Calculated properties

Formula, Space group, Case, Method, Remark, Result
orthorhombic Hg2CdSe2Te(110) surface, Cmc21, slab thickness = 19.8 Å, r²SCAN+D3(BJ)-ATM, doubtful: it includes the strain energy of another functional's geometry, specific surface energy 0.28 J/m²
Po3Bi2, R-3m, "sheet, 3 layers", TASK, -, ionization potential (IP) 4.66 eV
triclinic Ba2Pt2Ga3Sn intermetallic, P1, -, DFT (PBEsol), -, density of states N(E) averaged over approximately EF ± 0.4 eV 0.506 states/eV per atom
orthorhombic hafnium tantalum niobium germanide Hf2TaNbGe2, Immm, -, SevenNet-l3i5 (machine-learned potential), without LO-TO splitting, highest phonon wavenumber at q = 0 (without LO–TO splitting) 229 1/cm